Computed values

Calculations on auricupride (Cu3Au) with MS1 yield a density of states N(E) averaged over approximately E_F ± 0.4 eV of 0.292 states/eV per atom.
Calculations on triclinic Cu2Au2Cs4TeSe2S [P1] with DFT-LDA (remark: doubtful: it includes the strain energy of another functional's geometry) yield an E_f of -0.68 eV per atom.
With GGA-PBEsol, we obtain for In substituting for Hg (site 1 of 3) in Ag4Hg3Sn2Se9 [P1] (1 in 6) a cell length a of 7.387 Å, a unit-cell parameter b of 7.383 Å, a lattice constant c of 10.53 Å, a mean distance between the dopant and its 4 nearest neighbours of 2.615 Å and a volumetric strain based on volume per atom of 0.484 %.
Calculations on the neutral point defect v_Mg (next to 1 S and 3 Te) in trigonal Zn2Mg2S3Te [P3m1] (supercell size: 32 atoms) with r²SCAN (remark: doubtful) yield a net spin magnetic moment per cell of 0.225 μB and a largest single-site spin moment (m_max) of 0.045 μB.